Computed values

The etch step (*Si)2(*SiH)Si(OH) + HF(g) + H2O(g) → (*Si)2(*SiH)SiF + H2O(g) + H2O(g) (HF replacing OH, with H2O as the proton's relay) on Si(100)-(2×1), with one OH and one H on each dimer, and every OH on the same side of the row (1.18 nm² cell) was studied in rev-vdW-DF2//r²SCAN+rVV10 (remark: r2SCAN+rVV10 missed its lab check on barriers; a higher saddle may lie on the way), where its ΔE‡ relative to the adsorbed state equals 0.73 eV, its ETS − E_separated reactants equals -0.68 eV, its Ea,rev (from the adsorbed products) equals 0.37 eV and its overall barrier including desorption (largest rise from any state to a later one) equals 1.09 eV.
The reaction Ru(PhEt)(Et-chd) → Ru(PhEt)* + Et-chd (Ru(PhEt)(Et-chd) = (1-ethyl-1,4-cyclohexadiene)(ethylbenzene)ruthenium) on amorphous HfO2 with 6.7 OH/nm² (cell footprint 1.19 nm²) was studied in optB88-vdW//r²SCAN+rVV10 (remark: r2SCAN+rVV10 missed its lab check on barriers; a higher saddle may lie on the way; a lower path may exist; a structure isn't fully relaxed; crowded by its periodic images; one patch of a glass that a learned potential made; the saddle may be that of another motion), where its ΔE‡ (from the adsorbed state) equals 2.48 eV.
The reaction SiMe3* → SiMe2* + Me* (further dissociation; following SiMe3(NMe2) → SiMe3* + NMe2*; the grafted Si is bonded to one Pt of the surface) on clean Pt(111) (cell cross-section 1.07 nm² parallel to the surface) was studied in r²SCAN+rVV10 (remark: not checked against measurements; its electronic state is in doubt), where its activation energy from the start of the reaction path equals 0.53 eV and its reverse activation energy equals 0.35 eV.
The reaction PhNMe2 → C8H10N* + H* (by C-H scission; PhNMe2 = N,N-dimethylaniline) on bare W(110) (1.13 nm² cell) was studied in r²SCAN+rVV10 (remark: this method missed its lab check on barriers), where its ΔE‡ (from the adsorbed state) equals 0.83 eV and its energy of the transition state with respect to the separated reactants equals -2.96 eV.
Within r²SCAN+rVV10, the reaction Ru(EtCp)(dmpd) → C14H19Ru* + H* (by C-H scission, with the H going to the surface's N; Ru(EtCp)(dmpd) = (2,4-dimethylpentadienyl)(ethylcyclopentadienyl)ruthenium) on clean (100)-oriented TiN surface (cell footprint 1.16 nm²) (remark: this method missed its lab check on barriers) is found to have a ΔE‡ (from the adsorbed state) of 1.10 eV and an energy of the transition state with respect to the separated reactants of -0.08 eV.
The reaction [C5H7O2]* + Ru(EtCp)2 → EtCp* + [C5H7O2]Ru(EtCp)* (Ru(EtCp)2 = bis(ethylcyclopentadienyl)ruthenium) at a full inhibitor layer of acetylacetone (enol) (bound by Hacac + OH* → C5H7O2* + H2O; 3.6 per nm²) on amorphous Al2O3 with 7.2 OH/nm² (cell footprint 1.11 nm²) was studied in rev-vdW-DF2//r²SCAN+rVV10 (remark: not checked against measurements; a surface atom is drawn up, over an unknown barrier; crowded by its periodic images; from a constrained structure, not a true saddle; one patch of a glass that a learned potential made; the slab has a lower form), where its ΔE‡ (from the adsorbed state) equals 4.12 eV.
The reaction SiCl4 → SiCl3* + Cl* (dissociative adsorption) on clean Mo(110) (cell cross-section 1.12 nm² parallel to the surface) was studied in rev-vdW-DF2//r²SCAN+rVV10 (remark: r2SCAN+rVV10 missed its lab check on barriers), where its transition-state energy relative to the adsorbed state equals 0.05 eV, its ETS − E(separated reactants) equals -0.60 eV and its effective energy barrier (largest climb from any state to any later state on the path) equals 0.05 eV.
Within ωB97M-V//r²SCAN+rVV10, the reaction Ge-H* + Si2H6 → Ge-SiH3* + SiH4 on Si0.5Ge0.5(100)-(2×1), with one H on each dimer atom (1.22 nm² cell) (remark: r2SCAN+rVV10 missed its lab check on barriers; one random arrangement of the alloy) is found to have a ΔE‡ (from the adsorbed state) of 2.56 eV and an energy of the transition state with respect to the separated reactants of 2.06 eV.
The reaction Si-O + H2O → Si-OH + H-O of one molecule with one Si-O bond in amorphous phase of Y2Si2O7 (at one typical 1.66 Å bond of the attacked SiO4 unit, leaving O shared by 1 Si and 2 Y, its other bonds at 99° and 126° to this one) was studied in rev-vdW-DF2 on r²SCAN+rVV10 geometries (remark: barely checked against measurements; a learned potential made the glass; other bonds change too; probably about 0.2 eV too low, to judge by coupled cluster on molecules; the search is unsure in glasses with a metal; includes the molecule's move from another atom, where it may react more easily; a higher saddle may lie on the way), where its activation energy Ea from the lowest-energy pre-reaction state at the bond equals 0.64 eV.
Within HSE06-D3(BJ)//r²SCAN+rVV10 with a ωB97M-V cluster correction, the etch step (*O)Si(OH)3 + HF(g) → *OH + SiF(OH)3(g) (HF breaking the last Si-O back bond; once the site has reacted with 2 H2O) on amorphous SiO2 with a surface OH density of 4.1 nm⁻² (Si site, reactant r(Si-O) = 1.61, 1.61, 1.63, 1.65 Å, rupture of the 1.63 Å bond, A_cell = 1.45 nm²) (remark: r2SCAN+rVV10 missed its lab check on barriers; one patch of a glass that a learned potential made; one site of one small amorphous model; the surface is metastable, as it has a lower form) is found to have an intrinsic activation barrier (referenced to the adsorbed reactants) of 1.54 eV, an energy of the transition state with respect to the infinitely separated reactants of 0.91 eV and a reverse barrier height measured from the adsorbed product state of 1.66 eV.
The reaction Hacac → acac* + H* (by O-H scission; Hacac = acetylacetone (enol)) on bare TiSi2(001) in the C54 phase (cell footprint 1.57 nm²) was studied in RPBE//r²SCAN+rVV10 (remark: r2SCAN+rVV10 missed its lab check on barriers; its electronic state is in doubt; other bonds change too; the slab has a lower form), where its ΔE‡ (from the adsorbed state) equals 0.94 eV and its energy of the transition state with respect to the separated reactants equals 0.19 eV.
Within r²SCAN+rVV10, the reaction P-O + HCl → P-Cl + H-O of one molecule with one P-O bond in phosphosilicate glass with one P to eight Si (modelled as Si32P4O74) (at the bond with the lowest transition state found) (remark: barely checked against measurements; the glass is a bond-switching model; probably about 0.2 eV too low, to judge by coupled cluster on molecules; a higher saddle may lie on the way) is found to have an activation energy Ea from the lowest-energy pre-reaction state at the bond of 1.52 eV.
Within RPBE//r²SCAN+rVV10, the reaction O-H* + SiH2Cl2 → O-SiH2Cl* + HCl (first ligand exchange) on hydroxylated ZnO (wurtzite) (0001), 5.6 bridging OH/nm^2 (cell cross-section 1.08 nm² parallel to the surface) (remark: r2SCAN+rVV10 missed its lab check on barriers; a more strongly bound state lies off this path; the polar slab has an unscreened field; the products lie above the transition state; the saddle covers only part of the step) is found to have a transition-state energy relative to the adsorbed state of 0.26 eV.
Within optB88-vdW//r²SCAN+rVV10, the reaction O-H* + HfI4 → O-HfI3* + HI on Cu2O(100) with a bridging OH density of 5.6 nm⁻², as a model of the native oxide on Cu (cell footprint 1.43 nm²) (remark: r2SCAN+rVV10 missed its lab check on barriers; includes a rearrangement of the surface) is found to have a ΔE‡ (from the adsorbed state) of 1.09 eV.
Within HSE06-D3(BJ)//r²SCAN+rVV10, the reaction NH3(g) + H* → NH2* + H2(g) (exchange with a surface group; the molecule's H atom bonds to the surface group's H atom, and the rest of the molecule stays on the surface) at a surface Ga atom on otherwise bare GaN(10-10) (cell cross-section 1.32 nm² parallel to the surface) (remark: not checked against measurements) is found to have a transition-state energy relative to the adsorbed state of 1.94 eV, an ETS − E(separated reactants) of 0.22 eV and an activation energy of the reverse reaction starting from the adsorbed products of 0.54 eV.
Within r²SCAN+rVV10, the reaction PH2* → PH* + H* (decomposition of an adsorbed fragment; the group's H moves to a surface Si atom that is two bonds from its site, and its P atom bonds to a surface Si atom that is two bonds from its site) at the two atoms of one dimer (Si-PH2 and Si-H) on otherwise clean Si(001)-2×1, with one P atom just under the site (2.36 nm² cell) (remark: this method missed its lab check on barriers; a bare dimer is flat rather than buckled in some state) is found to have a reaction barrier of 0.66 eV and a reverse activation energy of 0.84 eV.